Computed values

| Compound | Symmetry | Case | Functional | Remark | Result |
|---|---|---|---|---|---|
| low quartz (silica) | - | As–C defect pair (As$_{\mathrm{Si}}$–C$_{\mathrm{O}}$), charge 0, C1 symmetry, local vibrational mode: the 2nd highest of 2, an asymmetric Si-C-As stretch, in a phonon gap | PBEsol at r2SCAN's lattice | its lab check passed, but had no case like this; may lie within the host's longitudinal optical band | harmonic wavenumber 886 cm-1 |
| 3C-silicon carbide | F$\bar{4}$3m | C on the Si site (C$_{\mathrm{Si}}$), 3C polytype, charge 0, Td symmetry, local vibrational mode: the highest of 2, mostly of atoms other than the defect's C, in a phonon gap | HSE06 at r2SCAN's lattice | its lab check passed, but had no case like this | harmonic wavenumber 728 cm-1 |
| AlN(10$\bar{1}$0) fully covered with Al–NH$_2$ and N–H groups (one adsorbate per top-layer Al or N) | - | band of the bend of NH bonded to three Al (the 4th highest in wavenumber of 4 such; one mode per cell) at the reacting site after the step N-H* + SiMe3(NMe2) → N-SiMe3* + HNMe2, lateral cell size 0.9 nm² | DFT (PBEsol) | the product may have lower forms | harmonic wavenumber 871 cm-1 |
| gaseous HfOF⁻ | - | singlet, anion of: fluorooxohafnium | ωB97X-D3(BJ) | - | harmonic wavenumber (mode 1 of 3 in ascending order) 183 cm-1; harmonic wavenumber (mode 2 of 3 in ascending order) 545 cm-1; harmonic wavenumber (mode 3 of 3 in ascending order) 899 cm-1 |
| Si(100)-(2×1), with one OH and one H on each dimer, and every OH on the same side of the row | - | band of the bend of SiH bonded to three Si (4 modes per cell) at the reacting site before the step O-H* + MoO2Cl2 → O-MoO2Cl* + HCl, 1.2 nm² cell | rev-vdW-DF2 | - | harmonic wavenumber (intensity-weighted mean) 587 cm-1 |
| β-Si3N4(0001) with 6.0 NH2 and 6.0 NH per nm² | - | band of the Si-N stretch of NH2 bonded to Si (mixed with the bend of NH bonded to two Si; motion of the slab's own bonds; one mode per cell) at the reacting site after the step N-H* + SiMe2(NMe2)2 → N-SiMe2(NMe2)* + HNMe2, 1.5 nm² cell | rev-vdW-DF2 | such values missed their lab check in r2SCAN+rVV10; the product may have lower forms | harmonic wavenumber 837 cm-1 |
| gaseous CrO2F⁺ | - | singlet, cation of: fluorodioxochromium | ωB97X-D3(BJ) | - | harmonic wavenumber (mode 1 of 6 in ascending order) 229 cm-1; harmonic wavenumber (mode 2 of 6 in ascending order) 294 cm-1; harmonic wavenumber (mode 3 of 6 in ascending order) 462 cm-1; harmonic wavenumber (mode 4 of 6 in ascending order) 865 cm-1; harmonic wavenumber (mode 5 of 6 in ascending order) 1190 cm-1; harmonic wavenumber (mode 6 of 6 in ascending order) 1212 cm-1 |
| monoclinic hafnium oxide | - | Ca–H defect pair (Ca$_{\mathrm{Hf}}$–H$_{\mathrm{i}}$), charge -1, C1 symmetry, local vibrational mode: the 2nd highest of 3, a bend or wag of H across its bond to O | HSE06 at r2SCAN's lattice | - | harmonic wavenumber 1252 cm-1 |
| monoclinic zirconia | P2$_1$/c | C–Mg defect pair (C$_{\mathrm{O}}$–Mg$_{\mathrm{Zr}}$), charge +2, at a 3-fold site of O, C1 symmetry, local vibrational mode: the 2nd highest of 3, mainly a stretch of O-C | HSE06 at r2SCAN's lattice | its lab check passed, but had no case like this | harmonic wavenumber 1189 cm-1 |
| wurtzite gallium nitride | - | In–H defect pair (In$_{\mathrm{Ga}}$–H$_{\mathrm{i}}$), charge -1, Cs symmetry, local vibrational mode: the highest of 3, mainly a stretch of In-H | RPBE at r2SCAN's lattice | - | harmonic wavenumber (72-site cell, one k-point) 1475 cm-1 |
| dimerized Ge(100) slab (2×1 reconstruction, one terminal H per dimer atom) | - | band of the bend of GeH bonded to three Ge (8 modes per cell) at the reacting site after the step Ge-H* + Hf(NEtMe)4 → Ge-Hf(NEtMe)3* + HNEtMe, lateral cell size 1.3 nm² | r2SCAN+rVV10 | the product may have lower forms | harmonic wavenumber (intensity-weighted mean) 561 cm-1; harmonic wavenumber with D in place of H 400 cm-1 |
| gaseous NbOCl2 | - | name: dichlorooxoniobium | ωB97X-D3(BJ) | - | harmonic wavenumber (mode 1 of 6 in ascending order) 27 cm-1; harmonic wavenumber (mode 2 of 6 in ascending order) 101 cm-1; harmonic wavenumber (mode 3 of 6 in ascending order) 215 cm-1; harmonic wavenumber (mode 4 of 6 in ascending order) 388 cm-1; harmonic wavenumber (mode 5 of 6 in ascending order) 463 cm-1; harmonic wavenumber (mode 6 of 6 in ascending order) 1074 cm-1 |
| gaseous [LiF]2 | - | name: lithium fluoride dimer | ωB97X-D3(BJ) | - | harmonic wavenumber (mode 1 of 6 in ascending order) 294 cm-1; harmonic wavenumber (mode 2 of 6 in ascending order) 372 cm-1; harmonic wavenumber (mode 3 of 6 in ascending order) 564 cm-1; harmonic wavenumber (mode 4 of 6 in ascending order) 578 cm-1; harmonic wavenumber (mode 5 of 6 in ascending order) 675 cm-1; harmonic wavenumber (mode 6 of 6 in ascending order) 680 cm-1 |
| bare (0001)-oriented Ru | - | band of the in-plane vibration of H bonded to three Ru (the higher in wavenumber of 2 such; one mode per cell) at the reacting site after the step EtSH → SEt* + H* (EtSH dissociates at a bond to H), lateral cell size 1.0 nm² | rev-vdW-DF2 | such values missed their lab check in r2SCAN+rVV10; the product may have lower forms | harmonic wavenumber 791 cm-1 |
| amorphous Al$_2$O$_3$ slab bearing 7.2 F atoms per nm² of surface | - | band of the Al-F stretch of F bonded to Al (the lower in wavenumber of 2 such; 2 modes per cell), lateral cell size 1.1 nm² | rev-vdW-DF2 | such values missed their lab check in r2SCAN+rVV10; one small patch, and a learned potential made the glass | harmonic wavenumber (intensity-weighted mean) 822 cm-1 |
| gaseous OsOF2 | - | name: difluorooxoosmium | ωB97X-D3(BJ) | - | harmonic wavenumber (mode 1 of 6 in ascending order) 160 cm-1; harmonic wavenumber (mode 2 of 6 in ascending order) 181 cm-1; harmonic wavenumber (mode 3 of 6 in ascending order) 236 cm-1; harmonic wavenumber (mode 4 of 6 in ascending order) 662 cm-1; harmonic wavenumber (mode 5 of 6 in ascending order) 699 cm-1; harmonic wavenumber (mode 6 of 6 in ascending order) 1168 cm-1 |
| gaseous TaOF2⁺ | - | singlet, cation of: difluorooxotantalum | ωB97X-D3(BJ) | - | harmonic wavenumber (mode 1 of 6 in ascending order) 162 cm-1; harmonic wavenumber (mode 2 of 6 in ascending order) 242 cm-1; harmonic wavenumber (mode 3 of 6 in ascending order) 287 cm-1; harmonic wavenumber (mode 4 of 6 in ascending order) 760 cm-1; harmonic wavenumber (mode 5 of 6 in ascending order) 772 cm-1; harmonic wavenumber (mode 6 of 6 in ascending order) 1114 cm-1 |
| hydroxylated wz-ZnO(0001) with 5.6 OH per nm² in bridging positions | - | gain peak (mostly the umbrella of CH3 bonded to Si) in the infrared difference spectrum (after less before, reacting groups only, field normal to the surface, 20 cm-1 line width) of the step O-H* + SiMe3(NMe2) → O-SiMe3* + HNMe2, lateral cell size 1.1 nm² | r2SCAN+rVV10 | such values missed their lab check in r2SCAN+rVV10; the slab has an unscreened polarization field; the product may have lower forms | harmonic wavenumber 1260 cm-1 |
| OH-terminated amorphous InGaZnO$_4$ (6.9 OH nm⁻²) | - | band of the O-H stretch of hydrogen-bonded OH bonded to Ga and In (one mode per cell), lateral cell size 1.2 nm² | DFT (PBEsol) | such values missed their lab check in r2SCAN+rVV10; one small patch, and a learned potential made the glass | harmonic wavenumber 3112 cm-1 |
| gaseous S(O)H⁻ | - | singlet, anion of: hydridooxosulfur | ωB97X-D3(BJ) | - | harmonic wavenumber (mode 1 of 3 in ascending order) 890 cm-1; harmonic wavenumber (mode 2 of 3 in ascending order) 1020 cm-1; harmonic wavenumber (mode 3 of 3 in ascending order) 2408 cm-1 |
| gaseous BHCl2⁺ | - | doublet, cation of: dichloroborane | ωB97X-D3(BJ) | - | harmonic wavenumber (mode 1 of 6 in ascending order) 109 cm-1; harmonic wavenumber (mode 2 of 6 in ascending order) 296 cm-1; harmonic wavenumber (mode 3 of 6 in ascending order) 478 cm-1; harmonic wavenumber (mode 4 of 6 in ascending order) 616 cm-1; harmonic wavenumber (mode 5 of 6 in ascending order) 1192 cm-1; harmonic wavenumber (mode 6 of 6 in ascending order) 1726 cm-1 |
| gaseous VO2⁻ | - | triplet, anion of: vanadium dioxide | ωB97X-D3(BJ) | - | harmonic wavenumber (mode 1 of 3 in ascending order) 291 cm-1; harmonic wavenumber (mode 2 of 3 in ascending order) 957 cm-1; harmonic wavenumber (mode 3 of 3 in ascending order) 961 cm-1 |
| gaseous AsOI⁺ | - | doublet, cation of: iodooxoarsenic | ωB97X-D3(BJ) | - | harmonic wavenumber (mode 1 of 3 in ascending order) 98 cm-1; harmonic wavenumber (mode 2 of 3 in ascending order) 194 cm-1; harmonic wavenumber (mode 3 of 3 in ascending order) 1138 cm-1 |